According to r²SCAN, ordered Ta0.75Nb0.25MnCo2Sb2 in #160 has a modulus of elasticity in shear of 68 GPa and a modulus of elasticity of 176 GPa.
According to r2SCAN+rVV10, Ca9Sb2Te6 in P-31m has a modulus of elasticity in shear of 21 GPa and a modulus of elasticity of 52 GPa.
At the r2SCAN+rVV10 level, Zn3Mg2CuLi4Rb5TeS9 in #44 shows a modulus of elasticity in shear of 18 GPa and a modulus of elasticity of 47 GPa.
According to r²SCAN, TaCuAgRbS4 in #40 has a modulus of elasticity in shear of 8 GPa and a modulus of elasticity of 21 GPa.
At the r²SCAN level, ordered CsMg4Sb0.375As2.625 in #99 shows a modulus of elasticity in shear of 19 GPa and a modulus of elasticity of 47 GPa.
According to r2SCAN+rVV10, CrAs in #194 has a modulus of elasticity in shear of 69 GPa and a modulus of elasticity of 170 GPa.
At the r2SCAN+U level, MgFe5V6O24 in P1 shows a modulus of elasticity in shear of 42 GPa and a modulus of elasticity of 109 GPa.
According to r²SCAN, AgVMoO5(TeO3) in P21/c has a modulus of elasticity in shear of 15 GPa and a modulus of elasticity of 38 GPa.
According to r²SCAN, Ti3Ge2N6 in #166 has a modulus of elasticity in shear of 85 GPa and a modulus of elasticity of 204 GPa.
According to r²SCAN, Zr13N15 in #12 has a modulus of elasticity in shear of 115 GPa and a modulus of elasticity of 287 GPa.
At the r²SCAN level, LiSi6N4 in Cc shows a modulus of elasticity in shear of 93 GPa and a modulus of elasticity of 225 GPa.
At the r²SCAN level, BiSiAsO6 in #149 shows a modulus of elasticity in shear of 95 GPa and a modulus of elasticity of 242 GPa.
According to r²SCAN, Pd5YLaSi2 in #123 has a modulus of elasticity in shear of 50 GPa and a modulus of elasticity of 132 GPa.
At the r2SCAN+rVV10 level, PaTh3C4 in #12 shows a modulus of elasticity in shear of 80 GPa and a modulus of elasticity of 204 GPa.
According to r²SCAN, Rb2Th4SbO4(AsO4)5 in C2 has a modulus of elasticity in shear of 38 GPa and a modulus of elasticity of 98 GPa.
According to r²SCAN, Au3Nd3Sb4 in #220 has a modulus of elasticity in shear of 42 GPa and a modulus of elasticity of 108 GPa.
At the r²SCAN level, PdHfTi2S6 in P312 shows a modulus of elasticity in shear of 30 GPa and a modulus of elasticity of 80 GPa.
According to r²SCAN, RhIr3P2 in I41md has a modulus of elasticity in shear of 104 GPa and a modulus of elasticity of 278 GPa.
At the r²SCAN level, Y3Ru4Al12 in P63/mmc shows a modulus of elasticity in shear of 81 GPa and a modulus of elasticity of 202 GPa.
At the r²SCAN level, Ba2Si3O8 in #14 shows a modulus of elasticity in shear of 32 GPa and a modulus of elasticity of 81 GPa.
At the r²SCAN level, Fe2YSi2 in #139 shows a modulus of elasticity in shear of 73 GPa and a modulus of elasticity of 183 GPa.
At the r²SCAN level, Ag2SbAsO6 in Imma shows a modulus of elasticity in shear of 80 GPa and a modulus of elasticity of 206 GPa.
At the GGA-PBEsol level, Al2CuCa2Si3 in #156 shows a modulus of elasticity in shear of 32 GPa and a modulus of elasticity of 83 GPa.
At the r²SCAN level, beta-Li3N in P63/mmc shows a modulus of elasticity in shear of 50 GPa and a modulus of elasticity of 122 GPa.